Calculated properties

[PET-OMAD-S (machine-learned potential)] IrY4Te3 (space group #139): ΔEf = -1.07 eV atom⁻¹